Nb3Mn [Cmmm] by DFT-PBEsol (remark: without LO-TO splitting) => top optical phonon 245 cm⁻¹
Cd4TaNbN6 [No. 5] by DFT-HSE06 (remark: without LO-TO splitting) => top optical phonon 790 cm⁻¹
Cd4HgTe5 [No. 119] by DFT-PBEsol (remark: without LO-TO splitting) => top optical phonon 157 cm⁻¹
Zr4CN [Cmmm] by HSEsol (remark: without LO-TO splitting) => top optical phonon 626 cm⁻¹
ScTi3Ag4 [No. 107], on the lattice of Zr3ScAg4 by MACE-MPA-0 (machine-learned potential) (remark: without LO-TO splitting) => top optical phonon 211 cm⁻¹
VNb4 [No. 12] by HSEsol (remark: doubtful: it relaxed to a cell whose proportions differ from the given one's by over 8%; without LO-TO splitting) => top optical phonon 215 cm⁻¹
GeSe2 (germanium diselenide) [No. 140] by DFT (LDA) (remark: doubtful: differences from other cells or methods may come from unequal k-meshes, smearings or other settings; without LO-TO splitting) => top optical phonon 244 cm⁻¹
Ra2AuInO4 [No. 123], +1.5% biaxial strain in the (110) plane, other dimensions held by DFT-PBEsol (remark: without LO-TO splitting) => top optical phonon 602 cm⁻¹
Ni3AgAu2In6 [R-3], +3% biaxial strain in the (0001) plane by DFT-PBEsol (remark: without LO-TO splitting) => top optical phonon 242 cm⁻¹
CsBe4P3 [P4/mmm], -1% uniaxial strain along [100] by GAM (remark: without LO-TO splitting) => top optical phonon 624 cm⁻¹
NaLiHgF6 [No. 149] by DFT-r2SCAN (remark: without LO-TO splitting) => top optical phonon 459 cm⁻¹
SrRh2B2N [No. 139], at 10 GPa by DFT-HSE06 (remark: without LO-TO splitting) => top optical phonon 1253 cm⁻¹
Ce2N2Te [No. 164] by DFT-PBEsol (remark: without LO-TO splitting) => top optical phonon 446 cm⁻¹
SrCaAu2Ga2 [No. 164], -0.75% uniaxial strain along [1-100] by DFT-HSE06 (remark: without LO-TO splitting) => top optical phonon 207 cm⁻¹
Ir3Cu [No. 166] by MACE-MPA-0 (machine-learned potential) (remark: without LO-TO splitting) => top optical phonon 216 cm⁻¹
InAl3AsSb3 [No. 160], on the lattice of InAl3PSb3 by DFT-r2SCAN (remark: without LO-TO splitting) => top optical phonon 345 cm⁻¹
Sc2In2Ga3N7 [No. 160] by PET-OMat-S (machine-learned potential) (remark: without LO-TO splitting) => top optical phonon 638 cm⁻¹
ZnAgVO4 [No. 82] by PET-OMat-S (machine-learned potential) (remark: without LO-TO splitting) => top optical phonon 806 cm⁻¹
AgBiF4 [I41/amd], +2.4% biaxial strain in the (001) plane, other dimensions held by PET-MAD-S 1.6 (machine-learned potential) (remark: without LO-TO splitting) => top optical phonon 407 cm⁻¹
SrLaZn3In [No. 156] by DFT-HSE06 (remark: without LO-TO splitting) => top optical phonon 171 cm⁻¹
Ca2AuCuP2 [No. 187], -0.5% biaxial strain in the (10-10) plane by DFT-PBEsol (remark: without LO-TO splitting) => top optical phonon 310 cm⁻¹
Ge3Si [No. 51], +3% biaxial strain in the (010) plane by DFT-PBEsol (remark: without LO-TO splitting) => top optical phonon 375 cm⁻¹
RbNaHgF6 [No. 149] by DFT (LDA) (remark: doubtful: a missing or small moment may come from starting with too little spin, or none; without LO-TO splitting) => top optical phonon 455 cm⁻¹
MgAuPtAl [F-43m] by PET-OMat-S (machine-learned potential) (remark: without LO-TO splitting) => top optical phonon 280 cm⁻¹